Relaxed structures from a DFT study of Cu(hfac)(cod) adsorbed on Al-terminated θ-CuAl2(001) precovered with 21.9 Cu per nm²

They can include metastable forms and reference structures, such as a clean host or a free molecule. Learned potentials proposed many of the starting structures, and made any amorphous part.

A slab (Al80Cu70), relaxed in rev-vdW-DF2 with the first 60 atoms held:
150
Lattice="13.5152 0 0 0 13.5152 0 0 0 30" pbc="T T F"
Al 2.275 0.068 6
Al 5.474 0.428 6
Al 13.447 2.275 6
Al 3.131 2.635 6
Al 7.681 2.771 6
Al 10.88 3.131 6
Al 5.338 4.978 6
Al 8.537 5.338 6
Al 13.087 5.474 6
Al 2.771 5.834 6
Al 10.744 7.681 6
Al 0.428 8.041 6
Al 4.978 8.177 6
Al 8.177 8.537 6
Al 2.635 10.384 6
Al 5.834 10.744 6
Al 10.384 10.88 6
Al 0.068 11.24 6
Al 8.041 13.087 6
Al 11.24 13.447 6
Cu 0 0 7.218
Cu 9.461 1.352 7.218
Cu 5.406 2.703 7.218
Cu 1.352 4.055 7.218
Cu 10.812 5.406 7.218
Cu 6.758 6.758 7.218
Cu 2.703 8.109 7.218
Cu 12.164 9.461 7.218
Cu 8.109 10.812 7.218
Cu 4.055 12.164 7.218
Al 3.987 0.924 8.435
Al 7.186 1.284 8.435
Al 11.736 1.419 8.435
Al 1.419 1.779 8.435
Al 9.393 3.627 8.435
Al 12.591 3.987 8.435
Al 3.627 4.122 8.435
Al 6.826 4.482 8.435
Al 1.284 6.33 8.435
Al 4.482 6.69 8.435
Al 9.033 6.826 8.435
Al 12.232 7.186 8.435
Al 6.69 9.033 8.435
Al 9.889 9.393 8.435
Al 0.924 9.529 8.435
Al 4.122 9.889 8.435
Al 12.096 11.736 8.435
Al 1.779 12.096 8.435
Al 6.33 12.232 8.435
Al 9.529 12.591 8.435
Cu 0 0 9.653
Cu 9.461 1.352 9.653
Cu 5.406 2.703 9.653
Cu 1.352 4.055 9.653
Cu 10.812 5.406 9.653
Cu 6.758 6.758 9.653
Cu 2.703 8.109 9.653
Cu 12.164 9.461 9.653
Cu 8.109 10.812 9.653
Cu 4.055 12.164 9.653
Al 5.851 10.749 10.626
Al 3.177 2.647 10.721
Al 7.683 2.752 10.654
Al 2.71 5.808 10.716
Al 11.23 0.005 10.765
Al 5.518 0.409 10.813
Al 5.386 4.952 10.817
Al 8.554 5.404 10.834
Al 13.086 5.373 10.785
Al 0.461 8.118 10.75
Al 4.951 8.134 10.84
Al 10.332 10.795 10.788
Al 8.043 13.098 10.847
Al 2.269 13.468 10.773
Al 13.44 2.218 10.896
Al 10.887 3.16 10.927
Al 10.816 7.678 10.933
Al 8.217 8.514 10.859
Al 2.572 10.398 10.863
Al 13.505 11.262 10.946
Cu 9.391 1.501 12.185
Cu 5.556 2.732 12.218
Cu 1.299 3.893 12.188
Cu 10.78 5.46 12.225
Cu 6.688 6.815 12.192
Cu 2.725 8.135 12.156
Cu 8.011 10.775 12.168
Cu 4.194 12.015 12.163
Cu 12.179 9.457 12.26
Cu 0.05 13.501 12.254
Cu 2.35 1.495 12.642
Cu 12.939 6.972 12.597
Cu 11.446 11.962 12.606
Cu 4.101 6.028 12.657
Cu 7.913 3.828 12.763
Cu 5.57 9.755 12.761
Al 4.637 0.669 13.377
Al 1.717 6.126 13.442
Al 9.094 12.751 13.366
Al 11.488 0.84 13.507
Al 12.72 4.611 13.574
Al 8.714 6.124 13.602
Al 7.599 8.724 13.617
Al 0.747 8.895 13.59
Al 10.117 10.027 13.579
Al 3.308 10.136 13.597
Al 2.098 12.694 13.559
Al 7.389 1.467 13.737
Al 3.354 3.587 13.652
Al 10.131 3.437 13.795
Al 5.907 4.946 13.8
Al 6.337 11.959 13.762
Al 0.419 2.03 13.865
Al 11.105 7.46 14.026
Al 4.898 7.828 14.134
Al 13.209 11.414 14.08
Cu 5.442 2.697 14.91
Cu 3.058 1.177 15.143
Cu 0.021 6.775 15.092
Cu 10.746 12.207 15.107
Cu 12.073 2.73 15.248
Cu 7.801 4.253 15.233
Cu 1.069 4.359 15.236
Cu 3.435 5.727 15.172
Cu 2.419 8.064 15.252
Cu 8.469 10.702 15.3
Cu 3.817 12.195 15.319
Cu 9.173 8.268 15.388
Cu 1.726 10.645 15.352
Cu 9.999 1.109 15.483
Cu 7.128 6.669 15.538
Cu 5.705 0.334 15.566
Cu 8.026 13.092 15.551
Cu 12.533 0.374 15.793
Cu 11.891 5.079 15.914
Cu 6.616 9.051 15.87
Cu 13.359 9.105 15.923
Cu 4.241 9.742 15.865
Cu 11.003 9.892 15.944
Cu 1.322 13.038 15.92
Cu 9.571 5.904 15.976
Cu 7.7 1.989 16.11
Cu 3.26 3.431 16.109
Cu 6.117 11.43 16.113
Cu 0.988 2.022 16.207
Cu 5.483 4.847 16.222
Cu 9.881 3.463 16.253
Cu 4.827 7.325 16.446
Cu 11.486 7.499 16.396
Cu 12.867 11.504 16.424
